a 2-atom Cu cluster on bare Si(100), with buckled dimers (p(2×2)) (lowest form found, unreacted with the surface) was studied in rev-vdW-DF2 (remark: the same calculation in r2SCAN+rVV10 missed its lab check; may include a change of the surface itself), where its energy released per atom when isolated adatoms aggregate into the cluster (positive if exothermic) equals 0.13 eV, its ΔE for detaching one adatom to infinite separation on the surface equals 0.25 eV, its E_f/atom, referenced to the bulk metal equals 0.60 eV and its per-atom atomisation energy of the adsorbed cluster into gas-phase atoms, leaving the clean slab equals 3.00 eV.